Calculated properties

DD-PBE0 on HSE06 geometries predicts that Ti<sub>i</sub> in zinc-blende gallium arsenide (space group F-43m, No. 216) (charge +2, spin 1, about C3v symmetry, nucleus: As with 4 Ga at 2.38 to 2.47 Å, 5.05 Å from the atom with the most spin, mean of 3 alike) (remark: the isotropic part lacks core polarization) has a ⁷⁵As isotropic hyperfine coupling constant a<sub>iso</sub> of 12.1 MHz and an axial hyperfine interaction parameter b for ⁷⁵As (where A∥ = a + 2b) of -0.30 MHz.
r2SCAN on HSE06 geometries predicts that a nearest-neighbor Fe<sub>Ga</sub>–As<sub>N</sub> pair in wurtzite gallium nitride (charge +1, spin 2, about C3v symmetry, nucleus: As with 1 Fe at 2.30 Å and 3 Ga at 2.32 Å, part of the defect, 2.3 Å from the atom with the most spin) (remark: may be spin-contaminated; the isotropic part lacks core polarization; in a test radical the isotropic part was over 25% off the all-electron value) has a ⁷⁵As isotropic hyperfine coupling constant a<sub>iso</sub> of 14.1 MHz and an axial hyperfine interaction parameter b for ⁷⁵As (where A∥ = a + 2b) of -22.1 MHz.
HSE06 gives a nearest-neighbor S<sub>Si</sub>–As<sub>Si</sub> pair in diamond cubic silicon (charge 0, spin 1/2, about Cs symmetry, nucleus: As with 3 Si at 2.37 Å, part of the defect, 4.01 Å from the atom with the most spin) (remark: the cell is far too small for this state; rough, as it's sensitive to the k-mesh; the isotropic part lacks core polarization; in a test radical the isotropic part was over 25% off the all-electron value) a ⁷⁵As isotropic hyperfine coupling constant a<sub>iso</sub> of 116 MHz and an axial hyperfine interaction parameter b for ⁷⁵As (where A∥ = a + 2b) of 0.55 MHz.